{"formula": "Si-O bond breaking by H3PO4 in the water-solvated Si(OSiH3)2(CH3)-OSiH3 cluster model of a low-permittivity organosilicate", "case": "with 3 extra explicit water molecules and 1 M etchant, via an associative route", "xc": "LC-ωPBE-D3(BJ)/SMD//B3LYP-D4", "remark": "this method missed its lab check; in ωB97M-V/SMD it lies below a neighboring minimum, so is no barrier from that side", "Gibbs energy of the first transition state relative to the separated reactants (Si-O forms, 25 °C) [kJ/mol]": 78.5}